Computed values

rev-vdW-DF2 run on surface-bound HF on aluminum-terminated Ni2Al3(10-11) finished: minimum adsorbate–surface F–Al distance = 2.14 angstrom, adsorbate F–H bond length = 0.99 angstrom
vdW-DF2 run on F2 on unpassivated, bare Al(111), coverage 0.91 per nm², reacted: split into 2 × F (on Al), 1 F-F bond opened finished: shortest F-Al bond length between adsorbate and surface = 1.70 angstrom